r2SCAN+rVV10 run on α-cristobalite SiO2(101) with 4.9 single silanols per nm², reaction O-SiMe3* + WF6 → O-WF5* + SiMe3F (inhibitor's displacement; following O-H* + SiMe3(NMe2) → O-SiMe3* + HNMe2; the grafted Si is bonded to one O of the surface), 1.63 nm² cell finished: R(W-O) in the transition-state geometry, new bond = 2.10 Å, R(Si-F) in the transition-state geometry, new bond = 2.00 Å, TS bond length of the Si–O bond that is cleaved = 2.06 Å, TS bond length of the W–F bond that is cleaved = 2.01 Å, lower bound on ν‡ (imaginary mode, absolute value) = 129 cm⁻¹